Simulation summary

## aqueous cleavage of the Zn-O bond of Zn(OH)(H2O)2-OGa(OH)2(H2O) (a cluster model of an oxide of In, Ga, Zn or Sn, such as IGZO or ITO) by HF with H3O⁺, 3 additional explicit water molecules, 1 M preassociated etchant, incoming ligand binds to the metal first
r²SCAN-D4/SMD//B3LYP-D4 results
remark: this method missed its lab check; the change with temperature is unreliable; the metal has fewer neighbors than in many solids, so may react far more easily than its film; the metal may hold too few waters; ωB97M-V's barriers on metals are below measured ones; forms with a further bridge, which can be much lower, were left out
log10 k (Eyring, per bond, k in s⁻¹, 80 °C, 1 M preassociated etchant): 8.2

## Hf–O scission reaction between H3PO4 and a water-solvated hafnium silicate cluster (Hf(OH)3-OSi(OH)3), 3 extra explicit H2O, [etchant] = 1 M, incoming ligand coordinates to the metal first
PBE0-D3(BJ)/SMD//B3LYP-D4 results
remark: this method missed its lab check; the change with temperature is unreliable; the metal has fewer neighbors than in many solids, so may react far more easily than its film; the metal may hold too few waters; ωB97M-V's barriers on metals are below measured ones; forms with a further bridge, which can be much lower, were left out
log10 of the reaction rate per bond in 1/s from the Eyring equation at 80 °C with 1 M etchant: 5.0
log10 of the reaction rate per bond in 1/s from the Eyring equation at 160 °C with 1 M etchant: 6.3

## HCl-induced cleavage of the Sn-O bond in the Sn(OH)3-OGa(OH)2(H2O) cluster model of an In, Ga, Zn or Sn oxide (e.g. IGZO or ITO), in aqueous solution, 3 additional explicit water molecules, 1 M preassociated etchant, incoming ligand binds to the metal first
LC-ωPBE-D3(BJ)/SMD//B3LYP-D4 results
remark: this method missed its lab check; the change with temperature is unreliable; the metal has fewer neighbors than in many solids, so may react far more easily than its film; the metal may hold too few waters; ωB97M-V's barriers on metals are below measured ones; forms with a further bridge, which can be much lower, were left out
log10 k (Eyring, per bond, k in s⁻¹, 80 °C, 1 M preassociated etchant): 4.8

## Si–C bond breaking by F⁻ in aqueous solution for Si(OH)3–C6H5, a cluster model of an unexposed or plasma-treated low-k dielectric film, microsolvated by 3 extra waters, 1 mol/L etchant, associative route
PBE0-D3(BJ)/SMD//B3LYP-D4 results
remark: this method missed its lab check; the change with temperature is unreliable
log10 of the reaction rate per bond in 1/s from the Eyring equation at 80 °C with 1 M etchant: -8.6

## NH2O⁻-induced splitting of SiH(GeH3)(OH)-GeH3 (SiGe model cluster) at its Si–Ge bond under aqueous conditions, microsolvated by 3 extra waters, 1 mol/L etchant, associative route
LC-ωPBE-D3(BJ)/SMD//B3LYP-D4 results
remark: this method missed its lab check; the change with temperature is unreliable; ωB97M-V's barriers for Ge and SiGe are far above those from measured etch rates
log10 of the reaction rate per bond in 1/s from the Eyring equation at 80 °C with 1 M etchant: 6.7

## the aqueous cleavage of the Si-O bond of Si(CH3)F2-OSiH3 (a cluster model of a low-k organosilicate) by OH⁻, 3 further explicit waters, etchant at 1 mol/L, associative path
r²SCAN-D4/SMD//B3LYP-D4 results
remark: this method missed its lab check; the change with temperature is unreliable
log10 of the reaction rate per bond in 1/s from the Eyring equation at 80 °C with 1 M etchant: 6.4

## H3O⁺-mediated hydrolytic cleavage of the Si–Si bond in the silicon model cluster Si(SiH3)2F-SiH3 in aqueous acid, microsolvated by 3 extra waters, 1 mol/L etchant, associative route
PBE0-D3(BJ)/SMD//B3LYP-D4 results
remark: this method missed its lab check; the change with temperature is unreliable; probably too high, as the hydronium must stay beside the bond
log10 of the reaction rate per bond in 1/s from the Eyring equation at 80 °C with 1 M etchant: -13.1
log10 of the reaction rate per bond in 1/s from the Eyring equation at 160 °C with 1 M etchant: -10.3

## breaking of the germanium–germanium bond in Ge(GeH3)2(OH)-GeH3 (a molecular model of germanium) by the OH⁻ anion with the N(CH3)4⁺ cation in water, direct reaction with 1 M pre-associated etchant without forming an adduct, 3 extra explicit solvent waters
PBE0-D3(BJ)/SMD//B3LYP-D4 results
remark: this method missed its lab check; the change with temperature is unreliable; ωB97M-V's barriers for Ge and SiGe are far above those from measured etch rates
log10 k (Eyring, per bond, k in s⁻¹, 80 °C, 1 M preassociated etchant): 0.2

## the aqueous cleavage of the Si-Si bond of SiH3-SiH3 (a cluster model of silicon) by OH⁻, 6 further explicit waters, etchant at 1 mol/L, associative path
ωB97M-V/C-PCM//B3LYP-D4 results
remark: this method missed its lab check; the change with temperature is unreliable
log10 of the reaction rate per bond in 1/s from the Eyring equation at 80 °C with 1 M etchant: 4.6

## H3O⁺-mediated hydrolytic cleavage of the Si–Si bond in the silicon model cluster SiH2(OH)-SiH3 in aqueous acid, with 3 extra water molecules treated explicitly, 1 mol L⁻¹ etchant, direct pathway involving no adduct
ωB97M-V/C-PCM//B3LYP-D4 results
remark: this method missed its lab check; the change with temperature is unreliable; probably too high, as the hydronium must stay beside the bond
log10 of the reaction rate per bond in 1/s from the Eyring equation at 80 °C with 1 M etchant: -14.0
log10 of the reaction rate per bond in 1/s from the Eyring equation at 160 °C with 1 M etchant: -10.8

## the aqueous oxidation of the Ge-Ge bond of GeH(OH)2-GeH3 (a cluster model of germanium) by H2SO5, 3 further explicit waters, etchant at 1 mol/L, its parts already together, multistep oxidation
r²SCAN-D4/SMD//B3LYP-D4 results
remark: this method missed its lab check; the change with temperature is unreliable; B3LYP-D4 and ωB97M-V disagree, so the saddle may be misplaced; ωB97M-V's barriers for Ge and SiGe are far above those from measured etch rates
log10 k (Eyring, per bond, k in s⁻¹, 80 °C, 1 M preassociated etchant): 4.2
log10 k (Eyring, per bond, k in s⁻¹, 130 °C, 1 M preassociated etchant): 4.0

## Si–H bond oxidation in SiH(OH)2-H by aqueous HO2⁻, 3 additional explicit water molecules, 1 M etchant, stepwise oxidation
LC-ωPBE-D3(BJ)/SMD//B3LYP-D4 results
remark: this method missed its lab check; the change with temperature is unreliable
log10 of the reaction rate per bond in 1/s from the Eyring equation at 80 °C with 1 M etchant: -0.1

## reaction of aqueous H3PO4 with the B(NH2)2–NHB(NH2)2 cluster (BN model) breaking the B–N bond, microsolvated by 3 extra waters, 1 mol/L etchant, associative route
LC-ωPBE-D3(BJ)/SMD//B3LYP-D4 results
remark: this method missed its lab check; the change with temperature is unreliable; probably overstates the barrier, as another protonated group would leave first
log10 of the reaction rate per bond in 1/s from the Eyring equation at 80 °C with 1 M etchant: 4.4
log10 of the reaction rate per bond in 1/s from the Eyring equation at 160 °C with 1 M etchant: 6.0

## attack of the HO2⁻ anion on the Si-N bond of the silicon nitride model cluster Si(OH)2F-NHSiH3 in aqueous solution, cleaving it with the O-O bond of the anion preserved, microsolvated by 3 extra waters, 1 mol/L etchant, associative route
LC-ωPBE-D3(BJ)/SMD//B3LYP-D4 results
remark: this method missed its lab check; the change with temperature is unreliable; ωB97M-V's Si-N barriers are far below those from measured etch rates
log10 of the reaction rate per bond in 1/s from the Eyring equation at 80 °C with 1 M etchant: 6.1

## the aqueous cleavage of the Ge-O bond of Ge(OGeH3)2(OH)-OGeH3 (a cluster model of GeO2) by F⁻, 3 further explicit waters, etchant at 1 mol/L, associative path
r²SCAN-D4/SMD//B3LYP-D4 results
remark: this method missed its lab check; the change with temperature is unreliable
log10 of the reaction rate per bond in 1/s from the Eyring equation at 80 °C with 1 M etchant: 1.8

## the aqueous cleavage of the Si-F bond of Si(OH)3-F by water, 2 further explicit waters, in pure water, associative path
ωB97M-V/C-PCM//B3LYP-D4 results
remark: this method missed its lab check; the change with temperature is unreliable
log10 of the per-bond transition state theory rate in s⁻¹ at 80 °C in pure H2O: -1.6
log10 of the per-bond transition state theory rate in s⁻¹ at 160 °C in pure H2O: -0.7

## the aqueous cleavage of the Mo-O bond of MoO2(OH)-OMoO2OH (a cluster model of MoO3) by HF, 4 further explicit waters, etchant at 1 mol/L, a path on which the metal first binds the new group
PBE0-D3(BJ)/SMD//B3LYP-D4 results
remark: this method missed its lab check; the change with temperature is unreliable; the metal has fewer neighbors than in many solids, so may react far more easily than its film; the metal may hold too few waters; ωB97M-V's barriers on metals are below measured ones; forms with a further bridge, which can be much lower, were left out
log10 of the reaction rate per bond in 1/s from the Eyring equation at 80 °C with 1 M etchant: 5.3

## HF2⁻-induced splitting of GeF3-OGe(OH)3 (GeO2 model cluster) at its Ge–O bond under aqueous conditions, microsolvated by 3 extra waters, 1 mol/L etchant, associative route
PBE0-D3(BJ)/SMD//B3LYP-D4 results
remark: this method missed its lab check; the change with temperature is unreliable
log10 of the reaction rate per bond in 1/s from the Eyring equation at 80 °C with 1 M etchant: 6.1

## aqueous-phase reaction of HF plus H3O⁺ with the titanium silicate model cluster Ti(OH)3–OSi(OH)3 that breaks the Ti–O bond, 3 additional explicit water molecules, 1 M preassociated etchant, incoming ligand binds to the metal first
r²SCAN-D4/SMD//B3LYP-D4 results
remark: this method missed its lab check; the change with temperature is unreliable; the metal has fewer neighbors than in many solids, so may react far more easily than its film; the metal may hold too few waters; ωB97M-V's barriers on metals are below measured ones; forms with a further bridge, which can be much lower, were left out
log10 k (Eyring, per bond, k in s⁻¹, 80 °C, 1 M preassociated etchant): 6.2

## oxidation of the silicon model compound SiH(SiH3)2–H at the Si–H bond with HO2⁻ in water, 2 additional explicit water molecules, 1 M etchant, stepwise oxidation
r²SCAN-D4/SMD//B3LYP-D4 results
remark: this method missed its lab check; the change with temperature is unreliable
log10 of the reaction rate per bond in 1/s from the Eyring equation at 80 °C with 1 M etchant: 5.6

## aqueous oxidation of the Si-Si bond of SiH2(NH2)-SiH3 (a cluster model of silicon-rich nitride) by HO2⁻, 3 additional explicit water molecules, 1 M etchant, stepwise oxidation
LC-ωPBE-D3(BJ)/SMD//B3LYP-D4 results
remark: this method missed its lab check; the change with temperature is unreliable; probably overstates the barrier, as another protonated group would leave first
log10 of the reaction rate per bond in 1/s from the Eyring equation at 80 °C with 1 M etchant: 2.1

## the aqueous cleavage of the Si-Si bond of SiH2F-SiH3 (a cluster model of silicon) by water (helped by NH3), 3 further explicit waters, etchant at 1 mol/L, associative path
ωB97M-V/C-PCM//B3LYP-D4 results
remark: this method missed its lab check; the change with temperature is unreliable
log10 of the reaction rate per bond in 1/s from the Eyring equation at 80 °C with 1 M etchant: 4.9

## the aqueous cleavage of the Si-Si bond of SiF3-SiH2CH3 (a cluster model of carbon-doped silicon) by F⁻, 3 further explicit waters, etchant at 1 mol/L, associative path
r²SCAN-D4/SMD//B3LYP-D4 results
remark: this method missed its lab check; the change with temperature is unreliable
log10 of the reaction rate per bond in 1/s from the Eyring equation at 80 °C with 1 M etchant: 0.1

## aqueous oxidation of the Si-B bond of Si(OH)3-BH3⁻ (a cluster model of boron-doped silicon) by HO2⁻, +3 explicit H2O, 1 M etchant, 1-step oxidation
r²SCAN-D4/SMD//B3LYP-D4 results
remark: this method missed its lab check; the change with temperature is unreliable; continuum solvation is poor at so high a charge
log10 of the reaction rate per bond in 1/s from the Eyring equation at 80 °C with 1 M etchant: 5.9

## the aqueous oxidation of the Si-Ge bond of Si(GeH3)(OH)2-GeH3 (a cluster model of SiGe) by H2O2, 4 further explicit waters, etchant at 1 mol/L, multistep oxidation
r²SCAN-D4/SMD//B3LYP-D4 results
remark: this method missed its lab check; the change with temperature is unreliable; ωB97M-V's barriers for Ge and SiGe are far above those from measured etch rates
log10 of the reaction rate per bond in 1/s from the Eyring equation at 80 °C with 1 M etchant: 3.4

## the aqueous oxidation of the Si-Ge bond of Si(OH)3-GeH3 (a cluster model of SiGe) by H2O2 with HCl, 3 further explicit waters, etchant at 1 mol/L, its parts already together, multistep oxidation
ωB97M-V/C-PCM//B3LYP-D4 results
remark: this method missed its lab check; the change with temperature is unreliable; ωB97M-V's barriers for Ge and SiGe are far above those from measured etch rates
log10 k (Eyring, per bond, k in s⁻¹, 80 °C, 1 M preassociated etchant): -1.7

## Si-C scission of SiF3-CH2Cl by HF2⁻ in water, modelling a low-k film before or after plasma exposure, microsolvated by 3 extra waters, 1 mol/L etchant, associative route
LC-ωPBE-D3(BJ)/SMD//B3LYP-D4 results
remark: this method missed its lab check; the change with temperature is unreliable
log10 of the reaction rate per bond in 1/s from the Eyring equation at 80 °C with 1 M etchant: -1.3

## H2PO4⁻-induced rupture of the Si–O linkage of Si(OH)2F-OH in aqueous medium, microsolvated by 3 extra waters, 1 mol/L etchant, associative route
ωB97M-V/C-PCM//B3LYP-D4 results
remark: this method missed its lab check; the change with temperature is unreliable
log10 of the reaction rate per bond in 1/s from the Eyring equation at 80 °C with 1 M etchant: 7.8
log10 of the reaction rate per bond in 1/s from the Eyring equation at 160 °C with 1 M etchant: 6.9

## the aqueous cleavage of the Sn-O bond of SnF3-OSn(OH)3 (a cluster model of SnO2) by HF, 3 further explicit waters, etchant at 1 mol/L, a path on which the metal first binds the new group
LC-ωPBE-D3(BJ)/SMD//B3LYP-D4 results
remark: this method missed its lab check; the change with temperature is unreliable; the metal has fewer neighbors than in many solids, so may react far more easily than its film; the metal may hold too few waters; ωB97M-V's barriers on metals are below measured ones; forms with a further bridge, which can be much lower, were left out
log10 of the reaction rate per bond in 1/s from the Eyring equation at 80 °C with 1 M etchant: 2.4

## Si–H bond cleavage in Si(SiH3)3-H (Si cluster model) by H2O in aqueous solution, no explicit water beyond the model, etchant concentration 1 mol·L⁻¹, direct mechanism, no adduct formed
r²SCAN-D4/SMD//B3LYP-D4 results
remark: this method missed its lab check; the change with temperature is unreliable
log10 of the per-bond transition state theory rate in s⁻¹ at 80 °C in pure H2O: -14.1
log10 of the per-bond transition state theory rate in s⁻¹ at 160 °C in pure H2O: -9.9

## Si-Ge bond oxidation in an aqueous medium with H2SO5 as the oxidizing agent (SiGe represented by a Si(GeH3)(OH)2-GeH3 cluster), +3 explicit H2O, [preassociated etchant] = 1 M, stepwise oxidation
ωB97M-V/C-PCM//B3LYP-D4 results
remark: this method missed its lab check; the change with temperature is unreliable; ωB97M-V's barriers for Ge and SiGe are far above those from measured etch rates
log10 k (Eyring, per bond, k in s⁻¹, 80 °C, 1 M preassociated etchant): -0.5
log10 k (Eyring, per bond, k in s⁻¹, 130 °C, 1 M preassociated etchant): 0.0

## the aqueous cleavage of the Ti-N bond of TiF3-NH2 (a cluster model of the oxidised surface of a nitride of Ti) by HF, 3 further explicit waters, etchant at 1 mol/L, a path on which the metal first binds the new group
PBE0-D3(BJ)/SMD//B3LYP-D4 results
remark: this method missed its lab check; the change with temperature is unreliable; the metal has fewer neighbors than in many solids, so may react far more easily than its film; the metal may hold too few waters; ωB97M-V's barriers on metals are below measured ones
log10 of the reaction rate per bond in 1/s from the Eyring equation at 80 °C with 1 M etchant: 3.8